Simulation summary

crystal; space group; system; experiment; theory; result
RuWTiC; P6_3mc, #186; -; -; DFT-PBE; N(E) within ~0.2 eV of E_F 0.643 states/eV per atom
Cu2LuSi2; I4/mmm, #139; at the lattice parameters of CaCu2Si2; -; PBE+SOC; N(E) within ~0.2 eV of E_F 0.240 states/eV per atom
niobium carbide; P6_3/mmc, #194; -; "NbC (B1, Fm-3m): shear modulus = 188 GPa (300 K); NbC (Fm-3m): Young's modulus = 580 GPa"; DFT-PBEsol; "N(E) within ~0.2 eV of E_F 0.482 states/eV per atom; polycrystalline shear modulus in the Voigt-Reuss-Hill approximation 144.8 GPa; Young's modulus (Voigt–Reuss–Hill average) 376.7 GPa; elastic modulus C11 562.5 GPa; elastic modulus C12 175.9 GPa; elastic modulus C13 200.8 GPa"
nickeline (nickel arsenide); P6_3/mmc, #194; -; -; DFT (r2SCAN); "N(E) within ~0.2 eV of E_F 0.495 states/eV per atom; average electron speed at the Fermi level 5.858 10⁵ m/s"
PdSiGe; I-4m2, #119; -; -; DFT (r2SCAN); "N(E) within ~0.2 eV of E_F 0.505 states/eV per atom; average electron speed at the Fermi level 7.646 10⁵ m/s; polycrystalline shear modulus in the Voigt-Reuss-Hill approximation 6.81 GPa; Young's modulus (Voigt–Reuss–Hill average) 20.02 GPa; elastic modulus C11 137.2 GPa; elastic modulus C12 105.0 GPa"
H-phase AlTi2N; -; biaxially strained by +1.2% in the (0001) plane; -; DFT-PBE; N(E) within ~0.2 eV of E_F 0.468 states/eV per atom
NbTaCN; P3m1, #156; -; -; PW91; "N(E) within ~0.2 eV of E_F 0.602 states/eV per atom; average electron speed at the Fermi level 3.374 10⁵ m/s"
alpha-tin; -; at p = 4 GPa; -; MS2; N(E) within ~0.2 eV of E_F 0.019 states/eV per atom
OsO2; P42/mnm; on the lattice of RhO2; -; DFT (LDA); N(E) within ~0.2 eV of E_F 0.587 states/eV per atom
ordered Hf0.75Ti0.25N; P-6m2, #187; -; -; DFT-PBEsol; N(E) within ~0.2 eV of E_F 0.273 states/eV per atom
beta-cobalt aluminide; -; -; -; DFT-PBE; "N(E) within ~0.2 eV of E_F 0.453 states/eV per atom; average electron speed at the Fermi level 3.062 10⁵ m/s"
half-Heusler LiInSn; F-43m; -; -; DFT-PBEsol; "N(E) within ~0.2 eV of E_F 0.067 states/eV per atom; polycrystalline shear modulus in the Voigt-Reuss-Hill approximation 23.00 GPa; Young's modulus (Voigt–Reuss–Hill average) 57.69 GPa; elastic modulus C11 62.50 GPa; elastic modulus C12 27.50 GPa; elastic modulus C44 27.61 GPa"
MoWC; I4_1md, #109; -; -; DFT (r2SCAN); "N(E) within ~0.2 eV of E_F 0.370 states/eV per atom; polycrystalline shear modulus in the Voigt-Reuss-Hill approximation 187.7 GPa; Young's modulus (Voigt–Reuss–Hill average) 469.7 GPa; elastic modulus C11 677.1 GPa; elastic modulus C12 116.5 GPa; elastic modulus C13 181.1 GPa"
InGaSb2N4; I-4; -; -; DFT-PBEsol; N(E) within ~0.2 eV of E_F 0.371 states/eV per atom
rock-salt yttrium monosulfide; -; uniaxial strain ∥ [110]: -1%; -; DFT-PBE; "N(E) within ~0.2 eV of E_F 0.461 states/eV per atom; average electron speed at the Fermi level 8.586 10⁵ m/s; direction-averaged Drude plasma frequency 6.754 eV; directionally averaged resistivity–mean free path product 9.976 10⁻¹⁶ Ω m²; E_strained − E_unstrained 0.404 meV/atom; uniaxial stress (tension positive) -0.656 GPa"
antiperovskite CdNi3N; -; -; -; DFT-PBE; N(E) within ~0.2 eV of E_F 0.642 states/eV per atom